(10-10) hexagonal Zn6Pd3La2 surface (P-62m), t_film = 19.8 Å by DFT-r2SCAN → DOS within ~0.2 eV of EF 0.480 states/eV per atom
(010) orthorhombic RhZrAs surface (Pnma), t_film = 5.9 Å by DFT-HSE06 → DOS within ~0.2 eV of EF 0.367 states/eV per atom